Simulation summary

hydroxylated α-Al2O3(0001), with 15.3 bridging OH per nm², N atom (in C4H12NSi; bonded to 2 C and Si; accepting an H bond from O) of the adsorbed product of the step O-H* + SiMe2(NMe2)2 → O-SiMe2(NMe2)* + HNMe2, coverage 0.73 per nm² / r2SCAN+rVV10 (remark: the product may have lower forms) / length of the N–C bond 1.46 angstrom / length of the N–Si bond 1.76 angstrom / H···A hydrogen-bond length (accepted from O) 1.68 angstrom / height above the topmost non-hydrogen atom of the adsorbate-free surface 2.4 angstrom